DFT results

formula & space group & system & theory & result \\
\hline
Ru & #194 & defect pair of interstitial oxygen and off-center chlorine substituting for ruthenium, supercell of 96 sites, d(Cl–O) = 2.18 Å, no host neighbors in common, CN(Cl–Ru) = 3, CN(O–Ru) = 3 & r2SCAN meta-GGA & change in the relaxation volume on pairing -2.1 Å³; largest displacement of a host atom 0.16 Å; Bader charge of Cl -0.38 e; shortest Cl-Ru distance 2.20 Å; displacement of Cl off the lattice site 0.81 Å; Bader charge of O -0.89 e \\
Mo & #229 & W_Mo + N_i defect complex, supercell of 108 sites, pair distance 2.17 Å, 4 shared host neighbours, N with 5 neighbouring Mo & r2SCAN meta-GGA & change in the relaxation volume on pairing -0.1 Å³; largest displacement of a host atom 0.36 Å; Bader charge of W 0.09 e; shortest W-Mo distance 2.75 Å; displacement of W off the lattice site 0.05 Å; Bader charge of N -1.53 e \\